Simulation summary

According to RPBE//rev-vdW-DF2, cyclo[C(CHCH)CHCHCHCHCH]* on Mo(321) (remark: the same calculation in rev-vdW-DF2 missed its lab check) has a formation energy relative to CH4(g) and H2(g) of 8.43 eV.